crystal; system; functional; remark; stable charge with the Fermi level at the VBM of amorphous HfO2 [e]; stable charge with the Fermi level at the CBM of amorphous HfO2 [e]
interstitial H near the interface of amorphous HfO2 on amorphous SiO2; 3.4 Å into the amorphous SiO2 from interface 1, bonded to 1 O at charge +1, bonded to 1 Si at charge -1; r²SCAN; "one site in one model; shallow levels aren't counted"; 1; -1